Simulation summary

| Formula | Theory | Interatomic distance of the former I–H bond in the product [Å] | Mayer bond order (MBO) of the cleaved I–H bond in the product | Ir–I internuclear separation for the product's new bond [Å] | Mayer bond order of the product's new iridium–iodine bond | Ir–H internuclear separation for the product's new bond [Å] | Mayer bond order of the product's new iridium–hydrogen bond |
|---|---|---|---|---|---|---|---|
| the gas-phase oxidative addition Ir(MeCp) + HI → IrH(MeCp)I | ωB97X-D3(BJ) | 2.94 | 0.00 | 2.54 | 0.98 | 1.60 | 0.93 |